Calculated properties

Calculations on PdTeSe4 (#12) with r²SCAN+rVV10 yield a ΔH_f of -0.10 eV atom⁻¹. Calculations on a Nb6Ni16Si7 G phase(100) slab (terminated by 4 Ni, with 4 Ni and Nb beneath) with r2SCAN meta-GGA yield an E_vac − E_F of 4.81 eV. With r²SCAN with HSE06 band edges, we obtain for an As substitutional on Si (AsSi) in y-Y2Si2O7 (2e (0.71, 0.25, 0.13), under optimal growth conditions for forming this defect) a formation energy (E_F = E_g/2) of 1.05 eV. With r2SCAN meta-GGA, we obtain for a CuMg2GaS4(101) slab (#121) (terminated by half a plane of Cu, with S beneath, from the bulk band edges) an ionization energy of 5.46 eV. With r²SCAN+rVV10 with HSE06 band edges, we obtain for antisite Al on the Si sublattice (AlSi) in dehydroxylated pyrophyllite (Al2Si4O11) (#2) (2i position, fractional coordinates 0.41, 0.14, 0.3) (remark: further charges may be stable) a luminescence band width at 300 K for capture of an electron by the defect with charge 0 of 0.78 eV. With r2SCAN meta-GGA, we obtain for a Ni2Zn3Ge(100) slab (#227) (Zn-terminated, with 2 Ni beneath) an E_vac − E_F of 4.69 eV. With r²SCAN+rVV10 with HSE06 band edges, we obtain for a N substitutional on Se (NSe) in AgGaSiSe4 (#82) a (0/-1) CTL above the VBM of 0.14 eV and a (0/-1) CTL below the CBM of 2.50 eV. Calculations on a Tm substitutional on Ba (TmBa) in orthorhombic BaGeO3 (optimal growth conditions for forming the defect) with r²SCAN with HSE06 band edges yield a defect formation energy at the valence band maximum (q = +1) of -2.14 eV and a defect formation energy at the valence band maximum (q = -1) of 6.00 eV. With HSE06 hybrid DFT, we obtain for a Si vacancy defect (VSi) in orthorhombic Bi2SiO5 (#36) a (+4/+3) CTL above the VBM of 0.08 eV, a (+4/+3) CTL below the CBM of 3.94 eV, a (+1/0) CTL above the VBM of 0.71 eV, a (+1/0) CTL below the CBM of 3.32 eV, a (0/-1) CTL above the VBM of 1.95 eV and a (0/-1) CTL below the CBM of 2.08 eV. With DD-RSH-CAM, we obtain for a P substitutional on S (PS) in NbS4 (#15) (8f lattice site located at 0.25, 0.44, 0.56) a (0/-1) CTL above the VBM of 0.88 eV and a (0/-1) CTL below the CBM of 0.98 eV. With HSE06 hybrid DFT, we obtain for a Sm vacancy defect (VSm) in Li3SmSb2 (#164) (remark: further charges may be stable; 4f levels left out) a (0/-1) CTL above the VBM of 0.00 eV, a (0/-1) CTL below the CBM of 0.07 eV, a (-1/-2) CTL above the VBM of 0.02 eV, a (-1/-2) CTL below the CBM of 0.06 eV, a (-2/-3) CTL above the VBM of 0.04 eV and a (-2/-3) CTL below the CBM of 0.03 eV. Calculations on an O vacancy defect (VO) in Zn4B6O13 (#217) (Wyckoff position 24g (0.14, 0.14, 0.42)) with HSE06 hybrid DFT (remark: further charges may be stable) yield a (+2/0) CTL above the VBM of 3.72 eV and a (+2/0) CTL below the CBM of 1.76 eV. Calculations on Se vacancy in Ag3AuSe2 (I4132) (in the growth that favours it most) with r²SCAN with HSE06 band edges (remark: further charges may be stable) yield a formation energy (E_F = E_g/2) of 1.23 eV. Calculations on a TmFe2Si2(103) slab (#139) (Fe-terminated, with Si beneath) with r2SCAN meta-GGA yield a surface formation energy of 1.70 J/m2. With r²SCAN with HSE06 band edges, we obtain for the Al self-interstitial (Al_i) in Bi3Al5O12 (#230) (optimal growth conditions for forming the defect) (remark: further charges may be stable) a defect formation energy at the valence band maximum (q = +3) of -1.25 eV, a defect formation energy at the valence band maximum (q = +2) of 1.91 eV and a defect formation energy at the valence band maximum (q = +1) of 4.88 eV. Calculations on La3Ir3O11 (#201) with r2SCAN meta-GGA yield a ΔH_f of -2.21 eV atom⁻¹. With HSE06 hybrid DFT, we obtain for a SrNb2O6(010) slab (#12) (SrNb2O6-terminated, with SrNb2O6 beneath, from the bulk band edges) an ionization energy of 7.76 eV. With r2SCAN meta-GGA, we obtain for an orthorhombic MnP(001) slab (#62) (P-terminated, with Mn beneath) a surface formation energy of 1.49 J/m2. Calculations on an YPd3S4(110) slab (#223) (PdS2-terminated, with Pd beneath) with r2SCAN meta-GGA yield an E_vac − E_F of 5.75 eV. Calculations on C on N's site in Li5La5Si4N12 (P-4b2) (site 4g at 0.21 0.71 0, in the growth that favours it most) with r²SCAN with HSE06 band edges yield a defect formation energy at the valence band maximum (q = 0) of 1.85 eV and a defect formation energy at the valence band maximum (q = -1) of 3.38 eV. Calculations on the (001) surface of Pt2GaSn (P21/m) (ending in Ga over 2 Pt) with r2SCAN meta-GGA yield an outward shift δz of outer Ga atoms with respect to mid-slab of -0.21 Å. With r²SCAN with HSE06 band edges, we obtain for Ga vacancy in CdGa4As4Se (R3m) (site 3a at 0 0 0.2, in the growth that favours it most) (remark: further charges may be stable) a defect formation energy at the valence band maximum (q = +1) of 2.55 eV, a defect formation energy at the valence band maximum (q = 0) of 3.21 eV, a defect formation energy at the valence band maximum (q = -1) of 3.39 eV, a defect formation energy at the valence band maximum (q = -2) of 3.71 eV and a defect formation energy at the valence band maximum (q = -3) of 4.46 eV. With HSE06 hybrid DFT, we obtain for the (100) surface of YAgSn2S4 (P2/m) (ending in half a plane of AgSn over 2 S, from the bulk band edges) an E_vac − E_CBM of 2.97 eV. With r²SCAN+rVV10 with HSE06 band edges, we obtain for an O substitutional on Sb (OSb) in Ga2AlSb3 (#119) (Wyckoff position 4f (0, 0.5, 0.58), growth conditions most favorable for the defect) a defect formation energy at the valence band maximum (q = +1) of 2.99 eV, a defect formation energy at the valence band maximum (q = 0) of 3.43 eV, a defect formation energy at the valence band maximum (q = -1) of 3.93 eV, a defect formation energy at the valence band maximum (q = -2) of 4.81 eV and a defect formation energy at the valence band maximum (q = -3) of 5.88 eV.